At the SCAN+rVV10 level, C2H6Zn [P21/c, No. 14] shows an electron band mass of 1.07 mₑ.

According to PET-OMat-S (machine-learned potential), Ti6NiAl [Pm-3] has a Voigt–Reuss–Hill shear modulus of 45.13 GPa, a Young's modulus E in the Hill approximation of 119.5 GPa, a C11 of 200.0 GPa, a C12 of 69.56 GPa, a C44 of 35.14 GPa and an isotropic Poisson ratio (VRH) of 0.324.

According to AM05, Mg3Cu2Zn2P4 [P-3m1, No. 164] (-0.8% uniaxial strain parallel to [11-20]) has a calculated bandgap energy of 0.00 eV.

According to WC, SrCaTeO5 [Cm] has a calculated minimum direct band gap of 2.774 eV.

At the DFT (LDA) level, Sr3Cr2O8 [R-3m, No. 166] shows an average DOS within approximately ±0.4 eV of the Fermi level of 0.394 states/eV per atom, a spin polarization ratio near the Fermi energy of 92.13 % and a max. atomic spin moment ms of 0.827 Bohr magnetons.

At the DFT (LDA) level, Co3Si [Cmcm, No. 63] shows a magnetic moment of 0.73 μB per atom.

At the DFT (LDA) level, PtNiAl2 [Fm-3m, No. 225] shows a lowest optical phonon frequency at Γ (imaginary shown as negative) of 128.2 1/cm.

At the DD-RSH-CAM level, C6H18B3Cl6N3Si3 [R3c, No. 161] shows a calculated minimum direct band gap of 8.902 eV.

According to DFT (r2SCAN), Zr2Co2Cu [C2/c] has an a-axis length of 8.920 Å, a unit cell dimension b of 4.901 Å, a c of 7.316 Å, a mass per unit volume of 7.911 g/cm^3, an avg. NN distance rNN of 2.418 Å and a conventional unit-cell parameter β of 107.2 degrees.

At the DFT-PBEsol level, SrCu2O2 [I41/amd, No. 141] (+2% equibiaxial strain in (001), other strain components zero) (remark: doubtful: the result may have an error that comes from the set-up or the analysis) shows an electron band mass of 0.61 mₑ.

According to PBEsol+SOC, BaLaRu2O6 [P4/mmm, No. 123] has an average DOS within approximately ±0.2 eV of the Fermi level of 0.642 states/eV per atom, a max. atomic spin moment ms of 0.862 Bohr magnetons and a max. abs. orbital moment on a single atom of 0.007 Bohr magnetons.

According to hybrid DFT (HSE06), CoTeBr [P21/m, No. 11] (in the CoTeI lattice) has a calculated bandgap energy of 1.44 eV.

At the DFT (LDA) level, Mg4SSe3 [Pmm2] (remark: doubtful: it includes the strain energy of another functional's geometry) shows a formation energy of -1.23 eV atom⁻¹.

At the DFT-PBEsol level, Zr4PSe5 [C2/m] (+2.4% biaxial strain in the (001) plane, other dimensions held) (remark: doubtful) shows an average DOS within approximately ±0.2 eV of the Fermi level of 0.356 states/eV per atom.

At the DFT-PBEsol level, Hg5SnSe5Te [Pmm2, No. 25] shows a volume of 31.2 Å³ per atom.

According to DFT-PBEsol, Ag3AsS4 (silver thioarsenate) [Pmn21, No. 31] (under 0.5 GPa) (remark: doubtful: the gap is so narrow that the bands may be inverted) has a harmonic mean of the directional hole effective masses of 0.205 mₑ.